crystal, system, functional, remark, result
"HfO2(-111) (monoclinic, hydroxylated, terminal OH 2.3/nm², bridging OH 2.3/nm²)", "reaction O-H* + Hf(NEtMe)4 → O-Hf(NEtMe)3* + HNEtMe (Hf(NEtMe)4 = tetrakis(ethylmethylamido)hafnium), A = 1.31 nm², P = 10 Pa", transition-state theory on optB88-vdW//r2SCAN+rVV10, r2SCAN+rVV10 missed its lab check on sticking probabilities, "Arrhenius activation energy of the reaction from the adsorbed state at 250 °C 0.16 eV; log10 of the surface reaction rate constant relative to the adsorbed state, k in s⁻¹, T = 250 °C 10.7; lg(k_rev/s⁻¹), T = 250 °C 4.5; log10 γ (γ = reaction probability per collision) at 250 °C 0.0"
bare TiN(100), "reaction Mo(CO)6 → Mo(CO)5* + CO* at a full inhibitor layer of 3-hexyne (bound by hexyne → C6H9* + ½ H2; 2.8 per nm²), 1.78 nm² cell", r2SCAN+rVV10, "not checked against measurements; from a constrained structure, not a true saddle; its electronic state is in doubt", Ea from the adsorbed state 1.18 eV
clean Cu(111) surface, "reaction Ru(tmm)(CO)3 → Ru(tmm)(CO)2* + CO* (Ru(tmm)(CO)3 = tricarbonyl(trimethylenemethane)ruthenium) at a full inhibitor layer of iodoethane (bound by EtI → C2H5* + I*; 2.7 per nm²), less one molecule per cell,, 1.48 nm² surface unit cell", rev-vdW-DF2//r2SCAN+rVV10, "not checked against measurements; the inhibitors move aside, over an unknown barrier", "inhibitor-induced shift in transition-state energy (inhibited minus uninhibited surface, each at its best site) -0.02 eV"
clean Ru(0001) surface, "reaction Hf(MeCp)2Me2 → Hf(MeCp)Me2* + MeCp* (Hf(MeCp)2Me2 = dimethylbis(methylcyclopentadienyl)hafnium) at a full inhibitor layer of aniline (bound by aniline → C6H6N* + ½ H2; 1.9 per nm²), 1.57 nm² surface unit cell", r2SCAN+rVV10, "not checked against measurements; from a constrained structure, not a true saddle; other bonds change too", "ΔETS (vs. separated reactants) 0.36 eV; Ea from the adsorbed state 1.40 eV; inhibitor-induced shift in transition-state energy (inhibited minus uninhibited surface, each at its best site) 3.29 eV"
clean W(110) surface, "tetrakis(dimethylamido)hafnium adsorbed on a full inhibitor layer of benzoic acid (bound by PhCOOH → C7H5O2* + ½ H2; 2.0 per nm²), 1.48 nm² surface unit cell", rev-vdW-DF2//r2SCAN+rVV10, not checked against measurements, non-dissociative adsorption energy (negative if bound) -0.76 eV
amorphous SiO2 surface with an OH density of 4.1 nm⁻², "bis(ethylcyclopentadienyl)ruthenium adsorbed on a full inhibitor layer of benzoic acid (bound by PhCOOH + OH* → C7H5O2* + H2O; 3.4 per nm²), less one molecule per cell,, A = 1.45 nm², P = 10 Pa", transition-state theory on HSE06-D3(BJ)//r2SCAN+rVV10, not checked against measurements; one patch of a glass that a learned potential made; the slab has a lower form; with estimated vibrations, "log₁₀ of the equilibrium fractional surface coverage of the undissociated molecule at 250 °C, reactions excluded -3.1"